Computed values

| formula | space group | case | theory | remark | result |
|---|---|---|---|---|---|
| Mo-Rh compound MoRh2 | I4/mmm | - | r2SCAN meta-GGA | - | crystallographic density D_x 11.67 g cm⁻³; mean nearest-neighbor separation 2.681 Å; unit-cell parameter a 2.747 Å; c-axis lattice parameter 11.38 Å; average of the 12 shortest interatomic distances from the Mo site 2.703 Å |
| KNiRhCl6 (potassium nickel rhodium chloride) | P-31m | - | DFT (PBEsol) | - | crystallographic density D_x 3.026 g cm⁻³; mean nearest-neighbor separation 2.408 Å; unit-cell parameter a 6.117 Å; c-axis lattice parameter 14.00 Å |
| BaCaHgP2 (barium calcium mercury phosphide) | Cmc21 | - | r2SCAN meta-GGA | - | crystallographic density D_x 5.507 g cm⁻³; mean nearest-neighbor separation 2.814 Å; unit-cell parameter a 4.332 Å; b-axis lattice constant 17.44 Å; c-axis lattice parameter 7.023 Å; average of the 4 shortest interatomic distances from the Hg site 2.691 Å |
| Pt2AlSi (platinum aluminum silicide) | P21/m | - | DFT (PBEsol) | - | crystallographic density D_x 12.17 g cm⁻³; mean nearest-neighbor separation 2.447 Å; unit-cell parameter a 5.512 Å; b-axis lattice constant 3.592 Å; c-axis lattice parameter 6.134 Å; lattice parameter β (conventional cell) 90.48 deg |
| Cr2TaZrC4 | P2/m | - | r2SCAN meta-GGA | not the ground state | crystallographic density D_x 8.345 g cm⁻³; mean nearest-neighbor separation 2.156 Å; unit-cell parameter a 5.223 Å; b-axis lattice constant 3.149 Å; c-axis lattice parameter 5.470 Å; lattice parameter β (conventional cell) 110.3 deg |
| MnHg3Se4 (manganese mercury selenide) | P-43m | spins alternating (110) planes | DFT (PBEsol) | - | crystallographic density D_x 7.339 g cm⁻³; mean nearest-neighbor separation 2.547 Å |
| ScSeTe | P-1 | - | r2SCAN meta-GGA | - | crystallographic density D_x 5.207 g cm⁻³; mean nearest-neighbor separation 2.709 Å; unit-cell parameter a 4.125 Å; b-axis lattice constant 5.811 Å; c-axis lattice parameter 7.407 Å; average of the 4 shortest interatomic distances from the Te site 2.978 Å |
| Ag12Sn2BiAs (silver tin bismuth arsenide) | I4/mmm | - | r2SCAN meta-GGA | - | crystallographic density D_x 9.946 g cm⁻³; mean nearest-neighbor separation 2.954 Å; unit-cell parameter a 6.050 Å; c-axis lattice parameter 16.57 Å; average of the 12 shortest interatomic distances from the As site 2.972 Å |